DFT results

| Formula | Space group | Case | Functional | Remark | Substitution energy [eV] |
|---|---|---|---|---|---|
| Ge6Si5C | #25 | Al-for-Si substitution (site 2 of 5), 1 out of 20 | PBEsol | - | -0.31 |
| Mo2Nb2S3Se5 | #156 | Sb-for-Se substitution (site 2 of 5), 1 out of 15 | rVV10 | - | 1.72 |
| Zn4SSe3 | #115 | Cu-for-Zn substitution (next to 4 Se), 1 out of 16 | PBEsol | - | 1.47 |
| low-pressure Mg3BN3 | - | Ti-for-Mg substitution (3-fold site), 1 out of 24 | MACE-MPA-0 (machine-learned potential) | - | -1.20 |
| HfWSi | Pnma | Bi substituting for Si, 1 in 8 | r2SCAN+rVV10 | doubtful: it includes the strain energy of another functional's geometry | 3.84 |
| parkerite-type Bi2Rh3Se2 | - | Cl-for-Se substitution, 1 out of 8 | PET-OMat-S (machine-learned potential) | - | 0.19 |
| Ga7Cu5Sc | #8 | Si-for-Ga substitution (next to 4 Cu, 9 Ga and 1 Sc), 1 out of 14 | r2SCAN | - | 0.56 |
| CaTi2O4 | Cmcm | Re substituting for Ti, 1 in 12 | SG4 | doubtful: it includes the strain energy of another functional's geometry | 5.39 |
| Cd2RbCsP2 | #164 | Ge-for-P substitution, 1 out of 8 | r2SCAN+rVV10 | - | 1.55 |
| Cu3PSe4 | #121 | Ge-for-P substitution, 1 out of 4 | PBEsol | - | -0.81 |
| Ni2AuSn | I4/mmm | Pb substituting for Sn, 1 in 8 | SevenNet-l3i5 (machine-learned potential) | doubtful: it relaxed to a cell whose proportions differ from the given one's by over 8% | 0.97 |
| post-perovskite MgGeO3 | #63 | Nb-for-Mg substitution, 1 out of 6 | WC | doubtful: it includes the strain energy of another functional's geometry | 3.99 |